Simulation summary

Task: estimate the r2SCAN meta-GGA result for the (110) surface of YZn4Ga2 in Cmmm (11.6 Å film).
Answer: mean distance to the nearest neighbour 2.578 Å, distance between the film's outermost nuclei 10.99 Å and shortest distance between two atoms 2.442 Å

Q: What does PET-OMat-S (machine-learned potential) give for a Zr-for-Ca substitution in Ga4Zn3PtCa2 in #115 (1-in-8 replacement)?
A: The substitution energy is 0.8 eV.

Q: What does TM give for W5Ti3 in #12?
A: The density of states within about 0.4 eV of the Fermi level is 0.965 states/eV per atom.

Q: What does OFR2 give for a P-for-N substitution (site 2 of 4) in Ti3Hf2CN4 in #107 (1-in-20 replacement)?
A: The density of states within about 0.4 eV of the Fermi level is 0.380 states/eV per atom.

Task: estimate the HSE06 hybrid DFT result for a N-for-C substitution (next to 3 Hf and 3 Ti) in ordered Hf1.5Ti0.5CS in #156 (1-in-8 replacement).
Answer: density of states within about 0.4 eV of the Fermi level 0.212 states/eV per atom

Q: What does r²SCAN+SOC give for neutral interstitial W in Sn3WS5Se3 in #8 (supercell size: 24 atoms)?
A: The density of states within about 0.4 eV of the Fermi level is 0.302 states/eV per atom.

Task: estimate the vdW-DF3-opt2 result for the (10-10) facet of SnCo3Ta2 in #194 (12.9-Å-thick slab) (remark: doubtful: it includes the strain energy of another functional's geometry).
Answer: surface energy 3.0 J/m²

Q: What does DFT (PBEsol) give for a Br-for-F substitution (next to 1 Ca and 2 V) in VCaF4 in #109 (1-in-16 replacement)?
A: The net spin moment of the cell is 12 μB and the largest spin moment on one atom is 2.376 μB.

Q: What does DFT (PBEsol) give for the (11-20) facet of RhKSe2 in #166 (5.8-Å-thick slab)?
A: The surface energy is 0.7 J/m².

Q: What does HSE06 hybrid DFT give for BaNiO2 in Cmcm?
A: The calculated widest gap near the Fermi level is 2.827 eV and the calculated gap between filled and empty levels is 2.827 eV.

Task: estimate the r2SCAN meta-GGA result for the (110) surface of NbWMo2 in F-43m (4.5 Å film).
Answer: mean distance to the nearest neighbour 2.586 Å, distance between the film's outermost nuclei 2.386 Å and shortest distance between two atoms 2.549 Å

Task: estimate the r2SCAN meta-GGA result for a Pb-for-In substitution in InNi4U in #216 (1-in-4 replacement) (remark: doubtful: it includes the strain energy of another functional's geometry).
Answer: substitution energy 0.3 eV

Q: What does r2SCAN meta-GGA give for a Pb-for-Ga substitution in GaZn2Ir4Mg in #123 (1-in-4 replacement)?
A: The substitution energy is 2.3 eV.

Q: What does HSE06 hybrid DFT give for AgRh2Zr2 in #127 (remark: doubtful)?
A: The density of states within about 0.2 eV of the Fermi level is 0.602 states/eV per atom.

Task: estimate the optB88-vdW result for a film, in (010) orientation, of Ru2Si (roughly 8 Å in thickness, outermost Ru sites occupied by W).
Answer: density of states within about 0.2 eV of the Fermi level 0.824 states/eV per atom

Q: What does HSE06 hybrid DFT give for a neutral Sn vacancy in Ni2SnSb in P-6m2 (32-atom cell)?
A: The density of states within about 0.4 eV of the Fermi level is 0.397 states/eV per atom.

Q: What does HSE06 hybrid DFT give for Sn4AgNi2 in #166 (remark: doubtful: it includes the strain energy of another functional's geometry)?
A: The energy of formation is -0.2 eV per atom.

Task: estimate the DFT (PBEsol) result for a neutral Si vacancy in ordered Ge0.2Si0.8O2 in #22 (relative to the pure elements, supercell of 30 atoms) (remark: doubtful: two programs disagree under PBEsol).
Answer: defect formation energy 12.6 eV

Q: What does HSE06 hybrid DFT give for a Hf-for-Sc substitution in Sc2LuLaO6 in #44 (1-in-6 replacement) (remark: doubtful: it includes the strain energy of another functional's geometry)?
A: The substitution energy is 2.1 eV.

Q: What does r²SCAN+D3(BJ) give for a Bi-for-Si substitution in InSiTe3 in #162 (1-in-6 replacement)?
A: The calculated gap between filled and empty levels is 0.000 eV.

Task: estimate the r2SCAN meta-GGA result for Pt3Na3K3SbTe5 in #1 (far configuration) (remark: doubtful: the reference from which the result counts may be unsound).
Answer: interaction energy of the pair (negative for attraction) -0.017 eV

Task: estimate the HSE06 hybrid DFT result for the (10-10) facet of Cu2CaSi in #166 (4.7-Å-thick slab).
Answer: density of states within about 0.2 eV of the Fermi level 0.328 states/eV per atom

Task: estimate the r²SCAN+rVV10 result for MnMgRbCl6 in #5.
Answer: net moment 0.4 μB per atom

Q: What does r²SCAN+SOC give for Fe2LaSi in #160?
A: The density of states within about 0.2 eV of the Fermi level is 0.693 states/eV per atom, the largest spin moment on one atom is 2.140 μB and the largest orbital moment on one atom, in size is 0.030 μB.

Task: estimate the HSE06 hybrid DFT result for a neutral Mn-on-Sr antisite in SrCaMnO4 in I4mm (28-atom cell, from the pure elements) (remark: doubtful: it includes the strain energy of another functional's geometry).
Answer: defect formation energy 3.3 eV

Q: What does HSEsol give for a neutral Ce vacancy in Ce4Rh12Si in Im-3m (34-atom cell)?
A: The density of states within about 0.4 eV of the Fermi level is 0.722 states/eV per atom.

Task: estimate the optB88-vdW result for a neutral Pd vacancy (site 3 of 3) in AgAu2Pd5 in #55 (supercell size: 32 atoms).
Answer: density of states within about 0.4 eV of the Fermi level 1.124 states/eV per atom

Q: What does DFT (PBEsol) give for Nb2VC2 in C2/m?
A: The bulk modulus is 240 GPa.

Q: What does HSE06 hybrid DFT give for tantalum metal (Ta) in #229?
A: The density of states within about 0.4 eV of the Fermi level is 1.086 states/eV per atom, the shear modulus (Hill average) is 65.51 GPa, the Young's modulus (Hill average) is 177.5 GPa, the elastic constant C11 is 268.5 GPa, the elastic constant C12 is 170.5 GPa and the elastic constant C44 is 79.57 GPa.
In experiments on it, the shear modulus is 69.2 GPa (bcc), the Young's modulus is 186 GPa (body-centered cubic, 298 K), the C11 is 261 GPa (bcc, single crystal, 300 K, adiabatic), the C12 is 161 GPa (bcc, single crystal, 298 K) and the C44 is 82.5 GPa (single crystal, 293 K, adiabatic).

Q: What does r2SCAN meta-GGA give for the (101) facet of ZnMg2Ba3 in #123 (11.7-Å-thick slab)?
A: The density of states within about 0.2 eV of the Fermi level is 1.015 states/eV per atom.

Q: What does DFT-LDA give for Sn3Ni2 in #167?
A: The energy of formation is -0.1 eV per atom.

Task: estimate the PBEsol+DMFT result for a Fe-for-Ir substitution in IrCa4 in #221 (1-in-8 replacement).
Answer: largest lasting moment of a d shell in the paramagnet 2.228 μB and largest instantaneous moment of a d shell 2.369 μB